Calculations on BaInOsO6 in P312, trigonal with hybrid DFT (HSE06) yield a calculated least direct gap of 1.47 eV.